Formula	Symmetry	System	Method	Remark	Result
CdI2-type silicon(IV) sulfide	-	+1% strain applied along the [11-20] axis	r²SCAN0	-	computed VBM–CBM gap 3.10 eV
NaLiZnGeSe4	Pc, monoclinic	-	r²SCAN	-	electron effective mass m* 0.34 m0
Mg3HgZn2S2Se4	P1, triclinic	-	DFT-LDA	-	mixing energy relative to Mg2ZnSSe2 and Hg2ZnSSe2 in the Imm2 structure -4.033 meV atom⁻¹
NiSn	Pmmn, orthorhombic	-	HSE	-	lowest zone-center optical phonon frequency (negative if imaginary) 79.76 cm-1
In2Al3AsBi4	R3m	-	PET-OMAD-S (machine-learned potential)	without LO-TO splitting	ω_max(Γ) 288 cm-1
V2W2O11	R-3m, rhombohedral	-	HSE06+D3	-	V/N 14.0 A^3/atom
MgCu2SiS2TeSe	P1, triclinic	-	PET-OMAD-S (machine-learned potential)	-	formation energy from the elements -0.54 eV/atom
NaLa2RuO6	C2/m	-	HSEsol	not the ground state	total magnetic moment per atom 0.30 Bohr magnetons per atom
WTiSiGe3	Amm2, orthorhombic	-	r²SCAN	-	electron-phonon resistivity at 300 K 15.0 μΩ cm
TaNbW2C2	Pm, monoclinic	-	GGA-PBEsol	-	V/N 13.0 A^3/atom
SrMgGe	Pnma, orthorhombic	using the SrMgSi cell parameters	HSE12	-	computed smallest direct gap 0.559 eV
AlB3N4	P-4m2, tetragonal	under 6 GPa	HSE	-	computed VBM–CBM gap 4.75 eV
Zr3NbZn2	P4/mmm, tetragonal	-	r²SCAN-L	-	V/N 19.2 A^3/atom
In2B2AsP3	Pm	-	r²SCAN-L	doubtful: the gap is so narrow that the bands may be inverted	m_h* (harmonic average over directions) 0.310 m0
Ir2RhP3I5Cl	Cm, monoclinic	-	DFT-LDA	-	mixing energy relative to Rh3P3I5Cl and Ir3P3I5Cl in the P31m structure -2.139 meV atom⁻¹
Ga2Al3P4As	Imm2	-1.2% biaxial strain in the (010) plane	GGA-PBEsol	-	computed smallest direct gap 1.299 eV
CuAgHgSnSe4	I-4	-	MS2	doubtful: it includes the strain energy of another functional's geometry	mixing energy relative to Cu2HgSnSe4 and Ag2HgSnSe4 in the I-42m structure -1.700 meV atom⁻¹
ZrWS4	P-6m2, hexagonal	-	vdW-DF-cx	-	V/N 19.4 A^3/atom
Mo2SnN	P63/mmc	-	HSE	-	formation energy from the elements 0.04 eV/atom
RuNi2Ag	R-3m	-	r²SCAN	-	calculated density 10.43 g cm⁻³; avg. NN distance r_NN 2.553 Å; cell parameter a 2.656 Å; unit-cell edge length c 25.50 Å; mean distance d_avg of the 12 nearest atoms from the Ru site 2.588 Å
LaOH	R-3m	-	GGA-PBEsol	without LO-TO splitting	ω_max(Γ) 910 cm-1
Fe2NiPb	F-43m	-	GGA-PBEsol	without LO-TO splitting	ω_max(Γ) 219 cm-1
Li2HgSiSe4	I-42m, tetragonal	-	rMS-RPBEl	-	electron effective mass m* 0.19 m0
Ca3MgPBiI2	Pm	-	optB86b-vdW	-	V/N 31.3 A^3/atom